r2SCAN predicts that BiLaO$_{4}$ [#14] has a square root of the per-axis mean-square displacement (MSD) of La at 0 K of 0.033 Å, a square root of the per-axis mean-square displacement (MSD) of Bi at 0 K of 0.027 Å and a square root of the per-axis mean-square displacement (MSD) of O at 0 K of 0.060 Å.